- monoclinic HfO2 (P21/c, No. 14), F_O-Sc_Hf pair: HSE06 spin magnetic moment in the +1 charge state 1 μ_B, spin magnetic moment in the 0 charge state 0 μ_B, spin magnetic moment in the -1 charge state 1 μ_B